DFT results

compound; system; method; remark; result
loss of one Br atom from adsorbed SiBr₂Cl to the surface, forming SiBrCl* and Br*, on Si-terminated TaSi₂(101̄2); -; harmonic transition-state theory on optB88-vdW//rev-vdW-DF2; the same calculation in rev-vdW-DF2 missed its lab check on barriers; "log10 of the forward rate constant in s⁻¹ at 200 °C 10.9; log10 of the forward rate constant in s⁻¹ at 300 °C 11.2; log10 of the forward rate constant in s⁻¹ at 400 °C 11.4; log10 of the backward rate constant in site⁻¹ s⁻¹ at 300 °C and unit coverages 8.8"
the reaction CH3C* + O* → CH2C* + OH* on Ni(111); -; harmonic transition-state theory on optB88-vdW//rev-vdW-DF2; the same calculation in rev-vdW-DF2 missed its lab check on barriers; "log10 k_fwd (s⁻¹ per site, unit coverages) at 200 °C -0.3; log10 k_fwd (s⁻¹ per site, unit coverages) at 300 °C 2.0; log10 k_fwd (s⁻¹ per site, unit coverages) at 400 °C 3.6; log10 of the backward rate constant in site⁻¹ s⁻¹ at 300 °C and unit coverages 6.2"
I atom transfer from adsorbed AlHI₂ to the Al-terminated θ-CuAl₂(001) surface, leaving AlHI*; -; harmonic transition-state theory on optB88-vdW//rev-vdW-DF2; the same calculation in rev-vdW-DF2 missed its lab check on barriers; "log10 of the forward rate constant in s⁻¹ at 200 °C 11.0; log10 of the forward rate constant in s⁻¹ at 300 °C 11.3; log10 of the forward rate constant in s⁻¹ at 400 °C 11.4; log10 of the backward rate constant in site⁻¹ s⁻¹ at 300 °C and unit coverages 11.8; common logarithm of the reaction probability per molecule striking the surface from the gas at 300 °C 0.0"
the reaction CH3NC* → CH2NC* + H* on Cu(111); -; harmonic transition-state theory on r²SCAN+rVV10//rev-vdW-DF2; the same calculation in rev-vdW-DF2 missed its lab check on barriers; "log10 of the forward rate constant in s⁻¹ at 200 °C -1.6; log10 of the forward rate constant in s⁻¹ at 300 °C 0.8; log10 of the forward rate constant in s⁻¹ at 400 °C 2.5; log10 of the backward rate constant in site⁻¹ s⁻¹ at 300 °C and unit coverages 6.8"
reaction AlH(Me-amd)* → Al(Me-amd)* + H* on Rh(111); Me-amd: N,N'-dimethylacetamidinate; harmonic transition-state theory on r²SCAN+rVV10//rev-vdW-DF2; "the same calculation in rev-vdW-DF2 missed its lab check on barriers; the slab's lower magnetic state isn't used"; "log10 of the forward rate constant in s⁻¹ at 200 °C 12.9; log10 of the forward rate constant in s⁻¹ at 300 °C 13.0; log10 of the forward rate constant in s⁻¹ at 400 °C 13.0; log10 of the backward rate constant in site⁻¹ s⁻¹ at 300 °C and unit coverages 13.1"
SiF₂N(CH₃)₂* dissociation into N(CH₃)₂* and SiF₂* on the Ni/Si-terminated NiSi(111) surface; -; harmonic transition-state theory on optB88-vdW//rev-vdW-DF2; the same calculation in rev-vdW-DF2 missed its lab check on barriers; "log10 of the forward rate constant in s⁻¹ at 200 °C 4.7; log10 of the forward rate constant in s⁻¹ at 300 °C 6.2; log10 of the forward rate constant in s⁻¹ at 400 °C 7.3; log10 of the backward rate constant in site⁻¹ s⁻¹ at 300 °C and unit coverages 5.9"
carbon-depositing step COH* → OH* + C* on the (110) face of molybdenum; -; harmonic transition-state theory on rev-vdW-DF2; this method missed its lab check on barriers; "log10 of the forward rate constant in s⁻¹ at 200 °C 5.4; log10 of the forward rate constant in s⁻¹ at 300 °C 6.6; log10 of the forward rate constant in s⁻¹ at 400 °C 7.5; log10 of the backward rate constant in site⁻¹ s⁻¹ at 300 °C and unit coverages -5.7"
Ta(NH₂)Cl₃_ads → Ta(HCl)(NH)Cl₂_ads on TaN(101̄1) (ε phase, N surface termination); -; harmonic transition-state theory on r²SCAN+rVV10//rev-vdW-DF2; the same calculation in rev-vdW-DF2 missed its lab check on barriers; "log10 of the forward rate constant in s⁻¹ at 200 °C -5.3; log10 of the forward rate constant in s⁻¹ at 300 °C -2.0; log10 of the forward rate constant in s⁻¹ at 400 °C 0.3; decadic logarithm of the backward rate coefficient in s⁻¹ at 300 °C 6.7"
cyclo[CH(SiH₂)CHCHCHCH](a) → cyclo[CH(SiH)CHCHCHCH](a) + H(a) step on a CoSi₂(111) slab with Si termination; -; harmonic transition-state theory on RPBE//rev-vdW-DF2; -; "log10 of the forward rate constant in s⁻¹ at 200 °C 13.0; log10 of the forward rate constant in s⁻¹ at 300 °C 13.1; log10 of the forward rate constant in s⁻¹ at 400 °C 13.1; log10 of the backward rate constant in site⁻¹ s⁻¹ at 300 °C and unit coverages 6.4"
reaction Mo(CH3NCH2)(N(CH3)2)* → Mo(N(CH3)2)* + CH3NCH2* on Si-terminated tetragonal MoSi2(112); -; harmonic transition-state theory on optB88-vdW//rev-vdW-DF2; the same calculation in rev-vdW-DF2 missed its lab check on barriers; "log10 of the forward rate constant in s⁻¹ at 200 °C 1.2; log10 of the forward rate constant in s⁻¹ at 300 °C 3.5; log10 of the forward rate constant in s⁻¹ at 400 °C 5.1; log10 of the backward rate constant in site⁻¹ s⁻¹ at 300 °C and unit coverages 7.3"
cyclo[CH(SiCl₃)CHCHCHCH](a) → cyclo[CH(SiCl₂)CHCHCHCH](a) + Cl(a) step on a NiSi₂(111) slab with Si termination; -; harmonic transition-state theory on r²SCAN+rVV10//rev-vdW-DF2; the same calculation in rev-vdW-DF2 missed its lab check on barriers; "log10 of the forward rate constant in s⁻¹ at 200 °C -3.9; log10 of the forward rate constant in s⁻¹ at 300 °C -1.0; log10 of the forward rate constant in s⁻¹ at 400 °C 1.1; log10 of the backward rate constant in site⁻¹ s⁻¹ at 300 °C and unit coverages -8.1; common logarithm of the reaction probability per molecule striking the surface from the gas at 300 °C -6.1"
SiF₂N(CH₃)₂* dissociation to N(CH₃)₂* + SiF₂* on Si-terminated TiSi₂ (C54) (111); -; harmonic transition-state theory on optB88-vdW//rev-vdW-DF2; the same calculation in rev-vdW-DF2 missed its lab check on barriers; "log10 of the forward rate constant in s⁻¹ at 200 °C 5.6; log10 of the forward rate constant in s⁻¹ at 300 °C 7.1; log10 of the forward rate constant in s⁻¹ at 400 °C 8.1; log10 of the backward rate constant in site⁻¹ s⁻¹ at 300 °C and unit coverages 11.4"
the reaction CHCHC* + O* → CCHC* + OH* on Ru(0001); -; harmonic transition-state theory on optB88-vdW//rev-vdW-DF2; the same calculation in rev-vdW-DF2 missed its lab check on barriers; "log10 k_fwd (s⁻¹ per site, unit coverages) at 200 °C -4.6; log10 k_fwd (s⁻¹ per site, unit coverages) at 300 °C -1.5; log10 k_fwd (s⁻¹ per site, unit coverages) at 400 °C 0.7; log10 of the backward rate constant in site⁻¹ s⁻¹ at 300 °C and unit coverages 5.5"
H-transfer step from adsorbed CH₃CH to the Co(0001) surface, CH₃CH* → CH₃C* + H*; -; harmonic transition-state theory on RPBE//rev-vdW-DF2; -; "log10 of the forward rate constant in s⁻¹ at 200 °C 12.4; log10 of the forward rate constant in s⁻¹ at 300 °C 12.5; log10 of the forward rate constant in s⁻¹ at 400 °C 12.6; log10 of the backward rate constant in site⁻¹ s⁻¹ at 300 °C and unit coverages 7.0"
reaction Ir(EtCp)(cod)* → Ir(cod)* + (EtCp)* on Ir(211); cod: 1,5-cyclooctadiene; harmonic transition-state theory on optB88-vdW//rev-vdW-DF2; the same calculation in rev-vdW-DF2 missed its lab check on barriers; "log10 of the forward rate constant in s⁻¹ at 200 °C 8.2; log10 of the forward rate constant in s⁻¹ at 300 °C 9.2; log10 of the forward rate constant in s⁻¹ at 400 °C 9.9; log10 of the backward rate constant in site⁻¹ s⁻¹ at 300 °C and unit coverages -7.6; common logarithm of the reaction probability per molecule striking the surface from the gas at 300 °C 0.0"
the reaction NbH2(Cp)* → NbH(Cp)* + H* on Si-terminated NbSi2(10-12); -; harmonic transition-state theory on rev-vdW-DF2; "this method missed its lab check on barriers; the surface itself rearranges"; "log10 of the forward rate constant in s⁻¹ at 200 °C 10.7; log10 of the forward rate constant in s⁻¹ at 300 °C 11.2; log10 of the forward rate constant in s⁻¹ at 400 °C 11.5"
the reaction CH3C(CH2)CH2* → tmm* + H* on Ru/Si-terminated CsCl-type RuSi(110); tmm: trimethylenemethane; harmonic transition-state theory on optB88-vdW//rev-vdW-DF2; the same calculation in rev-vdW-DF2 missed its lab check on barriers; "log10 of the forward rate constant in s⁻¹ at 200 °C 2.0; log10 of the forward rate constant in s⁻¹ at 300 °C 3.8; log10 of the forward rate constant in s⁻¹ at 400 °C 5.1; log10 of the backward rate constant in site⁻¹ s⁻¹ at 300 °C and unit coverages 6.7"
cyclo[CH₂CH₂CH₂CHCH]* → cyclo[CH₂CH₂CHCHCH]* + H* on Ni-terminated δ-Ni₂Si(100) (axes b < a < c); -; harmonic transition-state theory on optB88-vdW//rev-vdW-DF2; the same calculation in rev-vdW-DF2 missed its lab check on barriers; "log10 of the forward rate constant in s⁻¹ at 200 °C 4.0; log10 of the forward rate constant in s⁻¹ at 300 °C 5.7; log10 of the forward rate constant in s⁻¹ at 400 °C 6.8; log10 of the backward rate constant in site⁻¹ s⁻¹ at 300 °C and unit coverages 8.5; common logarithm of the reaction probability per molecule striking the surface from the gas at 300 °C 0.0"
CH₃C(O)CHCCH* → CH₂C(O)CHCCH* + H* on Al/Ir-terminated IrAl(110); -; harmonic transition-state theory on optB88-vdW//rev-vdW-DF2; the same calculation in rev-vdW-DF2 missed its lab check on barriers; "log10 of the forward rate constant in s⁻¹ at 200 °C 3.5; log10 of the forward rate constant in s⁻¹ at 300 °C 5.0; log10 of the forward rate constant in s⁻¹ at 400 °C 6.1; log10 of the backward rate constant in site⁻¹ s⁻¹ at 300 °C and unit coverages 4.4"
splitting of chemisorbed SiH₂F into adsorbed SiH₂ and a fluorine adatom on Si-terminated WSi₂(112) with the tetragonal structure; -; harmonic transition-state theory on optB88-vdW//rev-vdW-DF2; the same calculation in rev-vdW-DF2 missed its lab check on barriers; "log10 of the forward rate constant in s⁻¹ at 200 °C 4.1; log10 of the forward rate constant in s⁻¹ at 300 °C 5.5; log10 of the forward rate constant in s⁻¹ at 400 °C 6.4; log10 of the backward rate constant in site⁻¹ s⁻¹ at 300 °C and unit coverages 2.1"
decomposition of adsorbed cyclic CH(SiCl₃)CHCHCHCH to adsorbed cyclopentadienyl and adsorbed SiCl₃ on the silicon-terminated (011) surface of RhSi in the MnP structure (axes ordered b < a < c); -; harmonic transition-state theory on optB88-vdW//rev-vdW-DF2; the same calculation in rev-vdW-DF2 missed its lab check on barriers; "log10 of the forward rate constant in s⁻¹ at 200 °C -1.3; log10 of the forward rate constant in s⁻¹ at 300 °C 1.5; log10 of the forward rate constant in s⁻¹ at 400 °C 3.5; log10 of the backward rate constant in site⁻¹ s⁻¹ at 300 °C and unit coverages -3.0; common logarithm of the reaction probability per molecule striking the surface from the gas at 300 °C -2.8"
the reaction MoNF* + H* → MoN* + HF* on Mo/N-terminated β-Mo2N(001); -; harmonic transition-state theory on optB88-vdW//rev-vdW-DF2; "the same calculation in rev-vdW-DF2 missed its lab check on barriers; the saddle is only one stage's, and another may be higher; DFT didn't follow the whole path"; "log10 k_fwd (s⁻¹ per site, unit coverages) at 200 °C -10.5; log10 k_fwd (s⁻¹ per site, unit coverages) at 300 °C -6.3; log10 k_fwd (s⁻¹ per site, unit coverages) at 400 °C -3.4; log10 of the backward rate constant in site⁻¹ s⁻¹ at 300 °C and unit coverages 12.5"
HBr(ads) → Br(ads) + H(ads) on γ-TiAl(110) (Al-terminated); -; harmonic transition-state theory on rev-vdW-DF2; this method missed its lab check on barriers; "log10 of the forward rate constant in s⁻¹ at 200 °C 12.1; log10 of the forward rate constant in s⁻¹ at 300 °C 12.1; log10 of the forward rate constant in s⁻¹ at 400 °C 12.1; log10 of the backward rate constant in site⁻¹ s⁻¹ at 300 °C and unit coverages -1.8; common logarithm of the reaction probability per molecule striking the surface from the gas at 300 °C -0.2"
CH₃C(CH₃)N* + O* → CH₃C(CH₂)N* + OH* on W(110); -; harmonic transition-state theory on rev-vdW-DF2; this method missed its lab check on barriers; "log10 k_fwd (s⁻¹ per site, unit coverages) at 200 °C -0.3; log10 k_fwd (s⁻¹ per site, unit coverages) at 300 °C 1.9; log10 k_fwd (s⁻¹ per site, unit coverages) at 400 °C 3.5; log10 of the backward rate constant in site⁻¹ s⁻¹ at 300 °C and unit coverages 7.2"
scission of SiH₃Cl* into SiH₃* and Cl* on the (011) face of PtSi terminated by Si (axes b < a < c); -; harmonic transition-state theory on optB88-vdW//rev-vdW-DF2; the same calculation in rev-vdW-DF2 missed its lab check on barriers; "log10 of the forward rate constant in s⁻¹ at 200 °C 6.5; log10 of the forward rate constant in s⁻¹ at 300 °C 7.4; log10 of the forward rate constant in s⁻¹ at 400 °C 8.0; log10 of the backward rate constant in site⁻¹ s⁻¹ at 300 °C and unit coverages -3.5; common logarithm of the reaction probability per molecule striking the surface from the gas at 300 °C -4.3"
reaction Ti(N(CH3)2)4* → Ti(CH3NCH2)(N(CH3)2)3* + H* on Al-terminated Al3Ti(110); -; harmonic transition-state theory on optB88-vdW//rev-vdW-DF2; "the same calculation in rev-vdW-DF2 missed its lab check on barriers; the barrier may be too low, as DFT didn't follow the whole path"; "log10 of the forward rate constant in s⁻¹ at 200 °C 1.6; log10 of the forward rate constant in s⁻¹ at 300 °C 3.7; log10 of the forward rate constant in s⁻¹ at 400 °C 5.2; log10 of the backward rate constant in site⁻¹ s⁻¹ at 300 °C and unit coverages 3.7; common logarithm of the reaction probability per molecule striking the surface from the gas at 300 °C -5.8"
the reaction cyclo[CH2CH2CH2CH2CH2CH2]* → cyclo[CH2CH2CH2CH2CH2CH]* + H* on Si-terminated TiSi(210) (axes b < c < a); -; harmonic transition-state theory on rev-vdW-DF2; this method missed its lab check on barriers; "log10 of the forward rate constant in s⁻¹ at 200 °C 2.3; log10 of the forward rate constant in s⁻¹ at 300 °C 4.1; log10 of the forward rate constant in s⁻¹ at 400 °C 5.4; log10 of the backward rate constant in site⁻¹ s⁻¹ at 300 °C and unit coverages 7.5; common logarithm of the reaction probability per molecule striking the surface from the gas at 300 °C -6.6"
H-transfer step from adsorbed NH₃ to the Pt(111) surface, NH₃* → NH₂* + H*; -; harmonic transition-state theory on RPBE//rev-vdW-DF2; -; "log10 of the forward rate constant in s⁻¹ at 200 °C -0.6; log10 of the forward rate constant in s⁻¹ at 300 °C 1.7; log10 of the forward rate constant in s⁻¹ at 400 °C 3.3; log10 of the backward rate constant in site⁻¹ s⁻¹ at 300 °C and unit coverages 8.1; common logarithm of the reaction probability per molecule striking the surface from the gas at 300 °C -9.1"